Computed values

| formula | symmetry | case | expt. | theory | remark | result |
|---|---|---|---|---|---|---|
| LiNi3Cu3Ga | No. 38 | - | - | r²SCAN+rVV10 | - | density of states within about 0.2 eV of the Fermi level 0.513 states/eV per atom |
| ScGe2SbTe5 | No. 156 | +2.25% shear deformation between [11-20] and [0001] | - | rev-vdW-DF2 | - | hole mass (harmonic mean over directions) 0.133 m_e; energy relative to the unstrained cell 1.496 meV/atom; shear stress 0.720 GPa |
| LiBaP | No. 189 | - | - | GGA-PBEsol | - | mean electron mass 0.36 m_e |
| BiNiO3 | No. 161 | ISPIN = 1 | - | LDA | - | energy relative to the ferromagnetic start 3.30 meV per Ni atom |
| TiO2 | No. 152 | - | TiO2 (TiO2 type): formation enthalpy = -945 kJ/mol | SevenNet-l3i5 (machine-learned potential) | - | energy of formation -3.0 eV/atom |
| B2 TiRu | - | at 4.5 GPa | - | GGA-PBE | without LO-TO splitting | top optical phonon 229 cm-1 |
| SnO | - | 2D sheet | - | GGA-PBEsol | - | electron affinity 3.0 eV |
| ErSb | No. 225 | keeping the ErAs lattice | - | TPSS | doubtful | density of states within about 0.2 eV of the Fermi level 3.139 states/eV per atom; mean Fermi velocity 0.695 10⁵ m/s |
| InYO3 | No. 156 | - | - | GGA-PBE | doubtful | hole mass (harmonic mean over directions) 0.921 m_e |
| CoNiGeSi | No. 25 | uniaxially strained by +1.6% along [001] | - | GGA-PBEsol | - | density of states within about 0.2 eV of the Fermi level 0.520 states/eV per atom; mean Fermi velocity 3.147 10⁵ m/s; energy relative to the unstrained cell 2.705 meV/atom; uniaxial stress, positive in tension 4.407 GPa |
| Pb3MgSnS5 | I4mm | +1% biaxial strain in the (100) plane | - | LDA | - | volume 23 Å³/atom |
| ZrTiSi4 | No. 22 | uniaxially strained by +2.4% along [100] | - | LDA | - | density of states within about 0.2 eV of the Fermi level 0.359 states/eV per atom |
| FeAlO3 | No. 155 | at 6 GPa | - | GGA-PBEsol | - | lattice constant a 4.843 Å; lattice constant c 13.18 Å; density 4.869 g/cm³; mean distance to the nearest neighbour 1.868 Å; shortest distance from O to its first shell of neighbours 1.839 Å; longest distance from O to its first shell of neighbours 1.982 Å |
| WVS2Te2 | P3m1 | - | - | HSE | - | calculated band gap 0.0 eV |
| SrTiNi2Bi2 | No. 160 | - | - | GGA-PBEsol | - | volume 22 Å³/atom |
| HfSi5N8 | No. 6 | - | - | GGA-PBEsol | - | hole mass (harmonic mean over directions) 1.179 m_e |
| LiInTe2 | No. 156 | - | - | LDA | - | energy of formation -0.5 eV/atom |
| PtCoNiSi6 | P3m1 | at 4.5 GPa | - | SevenNet-0 (machine-learned potential) | - | volume 14 Å³/atom |
| AgIn | P4/mmm | +3.6% biaxial strain in the (001) plane | - | LDA | - | density of states within about 0.2 eV of the Fermi level 0.355 states/eV per atom; mean in-plane stress, positive in tension 2.845 GPa |
| Sc2GaN3 | No. 164 | (0001)-plane biaxial strain: +0.5% | - | GGA-PBEsol | - | strain normal to the (0001) plane -0.243 % |
| In3GaSe4 | No. 156 | (11-20)-plane biaxial strain: +0.5% | - | PBE+D3(BJ) | - | energy relative to the unstrained cell 0.201 meV/atom; mean in-plane stress, positive in tension 0.274 GPa |
| AuSn2Sb2 | No. 164 | at 2 GPa | - | GGA-PBE | - | density of states within about 0.2 eV of the Fermi level 0.494 states/eV per atom |
| rutile GeO2 | No. 136 | at 3 GPa | - | r²SCAN | - | hole mass (harmonic mean over directions) 1.296 m_e |
| Pb3TiZr2O9 | No. 65 | at 6 GPa | - | r²SCAN+rVV10 | - | mean electron mass 0.81 m_e |